DFT results

magnesium lanthanum silicide (MgLa2Si2) (P4/mbm, tetragonal), neutral Mg vacancy, 30-atom cell | LAK | D(E) averaged from about 0.4 eV below to about 0.4 eV above EF: 0.405 states/eV per atom
barium iridium oxide (Ba2IrO4) (I4/mmm, tetragonal), substitutional P impurity at the Ir site, 1 in 5 | DFT-LDA | D(E) averaged from about 0.4 eV below to about 0.4 eV above EF: 0.359 states/eV per atom